AuBa2P [Fm-3m], temperature: 600, bands: hse06, carriers: holes, doping: 19 by AMSET without the carriers' screening of phonons (r2SCAN's bands fitted to HSE06's, with spin-orbit coupling) => Seebeck coefficient calculated with AMSET at 600 K and a hole concentration of 10¹⁹ cm⁻³ 455 uV/K, maximum p-type power factor at 600 K from AMSET 79.8 μW/(cm K²), maximum p-type power factor along the best axis at 600 K from AMSET 79.8 μW/(cm K²), AMSET p-type PF_best/PF_worst at 600 K and the optimal doping for the best axis 1.0, maximum p-type thermoelectric figure of merit at 600 K (assumed κ_L) 1.37
ordered In0.5Ga0.25Al0.25Se [P3m1] by r2SCAN meta-GGA => V/N 28.1 A^3/atom
NiSc2As2 [P63/mmc] by r2SCAN meta-GGA => V/N 17.8 A^3/atom
InCd2Mg2AsSe4 [R3m] by r2SCAN meta-GGA => calculated direct gap E_g^dir 0.98 eV
KCu4S3 [P4/mmm], spin-orbit: if heavy by phonons alone in r2SCAN, at 300 K => ρ_ph(300 K) 78.05 μΩ-cm, r2SCAN electron mean free path at 300 K, including any spin-orbit correction 4.0 nm; vs expt.: resistivity = 244 μΩ cm (polycrystal, 298 K, conductivity, pressed pellet)
Sn2Rb2O3 [Pnma] by r2SCAN meta-GGA => mass density 4.22 g/cm3, energy relative to competing phases 6 meV atom⁻¹, cohesion energy 3.93 eV atom⁻¹
BaGeF6 [R-3m] by r2SCAN+rVV10 => magnetization M 0.00 μ_B/atom
orthorhombic VLaO3 by r2SCAN+U => frequency of the lowest Γ-point optical mode -549 cm-1
SnZnLi2S4 [I-4] by r2SCAN+rVV10 => mass density 3.22 g/cm3, energy relative to competing phases -6 meV atom⁻¹, cohesion energy 3.64 eV atom⁻¹; vs expt.: SnZnLi2S4 (phase not stated): density = 3.173 g/cm³ (calculated from X-ray cell)
double perovskite OsMgSr2O6 by r2SCAN meta-GGA => V/N 12.2 A^3/atom
Nb4AgLi3O12 (321) [Im-3] by r2SCAN meta-GGA => specific surface energy 1.12 J/m²
In6Cu3TlSiTe13 [R3] by r2SCAN+rVV10 => V/N 32.7 A^3/atom
Fe2BeZnSi2O8 [R3] by r2SCAN+U, Reuss's bound at 300 K => K_R (300 K, r2SCAN+U) 133.4 GPa
TaAlCa2N4 (112) [I-4] by r2SCAN meta-GGA => specific surface energy 1.67 J/m²
ordered Cd0.5Zn0.5AsP [C2221] by HSE06 hybrid DFT => calculated direct gap E_g^dir 1.37 eV
InPb5Te4 [I4/mmm] by r2SCAN+rVV10 => unscreened plasma frequency along a 3.84 eV, plasma frequency for light polarized along b 3.84 eV, c-axis plasma energy ħω_p 5.14 eV, largest principal plasma frequency 5.14 eV
LaCa3Ge4 [Pmm2] by r2SCAN meta-GGA => V/N 25.2 A^3/atom
MgAl3B8 [P6/mmm], no spin by r2SCAN meta-GGA => V/N 8.6 A^3/atom
Ca8GeSb (103) [P4mm] by r2SCAN+rVV10 => specific surface energy 0.64 J/m²
Ge9O3N10 [P63/m], temperature: 300 by Boltzmann equation in the hybrid HSE06 => average lattice thermal conductivity at 300 K from the Boltzmann transport equation (HSE06) 26.32 W m⁻¹ K⁻¹, lattice contribution to the thermal conductivity at 300 K, minimized over direction (Boltzmann equation, HSE06 hybrid functional) 9.79 W m⁻¹ K⁻¹, ratio of maximum to minimum directional lattice thermal conductivity at 300 K from the Boltzmann transport equation with HSE06 6.07, HSE06-BTE average phonon linewidth normalized by frequency at 300 K 0.35 %, relative weight of the Wigner coherence term in κ_lat at 300 K (BTE with the HSE06 hybrid functional) 2.21 %
In2CdLi [P4/mmm] by r2SCAN meta-GGA => mass density 6.66 g/cm3, energy relative to competing phases 14 meV atom⁻¹, cohesion energy 2.05 eV atom⁻¹, electronic density of states at the Fermi level N(E_F) 0.33 per eV per atom
Cu2AuVSe4 [P31], temperature: 600, bands: hse06, doping: 19 by Boltzmann transport at a constant relaxation time (r2SCAN's bands fitted to HSE06's, with spin-orbit coupling) => S (n_e = 10¹⁹ cm⁻³, T = 600 K, constant τ) -570 uV/K, conductivity effective mass m*_c for 10¹⁹ cm⁻³ n-type doping at 600 K 10.23 m_e, N_v*K* (n-type, 10¹⁹ cm⁻³, 600 K) 0.3, power factor S²σ at optimal electron doping at 600 K for a relaxation time of 10 fs 7.3 μW/(cm K²), n-type PF_max (best axis, 600 K, τ = 10 fs) 8.0 μW/(cm K²), n-type power factor anisotropy at 600 K (best-axis peak over worst-axis value at the same doping) 1.2
MoVTiB6 (11-26) [P6mm] by r2SCAN meta-GGA => specific surface energy 2.27 J/m²
AlMnLiF6 [P321], temperature: 300 by Boltzmann equation in PET-OMat, on a structure that the potential relaxed and DFT didn't (remark: without scattering by spins) => MLIP-based phonon thermal conductivity in the b direction at 300 K from Boltzmann transport theory 2.48 W m⁻¹ K⁻¹, c-axis lattice thermal conductivity at 300 K from the Boltzmann transport equation with a machine-learned potential 2.79 W m⁻¹ K⁻¹
NiPb8Si6O21 [R-3c] by r2SCAN meta-GGA => bulk modulus K 53 GPa
AlNbB4 [P6/mmm], spin-orbit: if heavy by anisotropic Eliashberg theory in r2SCAN => anisotropic Eliashberg T_c (r2SCAN, with any spin-orbit correction) 0.0 K
SnCdCuCs4As [Pmma] by r2SCAN meta-GGA => E_f -0.34 eV atom⁻¹
SnPt3O8 [Pm] by HSE06 hybrid DFT => calculated direct gap E_g^dir 2.97 eV
PdRhMg4 [P4/mmm] by r2SCAN meta-GGA => V/N 17.4 A^3/atom
Pt2SeS [P-4m2] by r2SCAN meta-GGA => modulus of rigidity 30 GPa, E 82 GPa
ordered Mg0.25Zn0.75S [P-43m], temperature: 300 by r2SCAN+rVV10 => lattice contribution to the c-axis thermal conductivity at 300 K from Boltzmann transport theory at the r2SCAN level 20.84 W m⁻¹ K⁻¹
CdAg2SiTe3S [Cm] by r2SCAN+rVV10 => BTE-calculated LTC along the a axis at 300 K using r2SCAN 0.63 W m⁻¹ K⁻¹, κ_lat,b (300 K, BTE, r2SCAN) 0.58 W m⁻¹ K⁻¹, lattice contribution to the c-axis thermal conductivity at 300 K from Boltzmann transport theory at the r2SCAN level 0.58 W m⁻¹ K⁻¹, phonon mean free path at 50% cumulative lattice thermal conductivity at 300 K (BTE, r2SCAN) 24.0 nm, average lattice thermal conductivity κ_L at 300 K without isotope scattering (Boltzmann transport equation, r2SCAN) 0.58 W m⁻¹ K⁻¹, four-phonon scattering fraction for heat-carrying modes at 300 K from the Boltzmann transport equation with r2SCAN 26.8 %